DFT results

Q: What does r2SCAN+rVV10, from the optical spectrum give for Ac4GeTe3 (space group Cmmm, #65) (wavelength: 633, thickness: 10)?
A: The ωp,intra is 3.19 eV.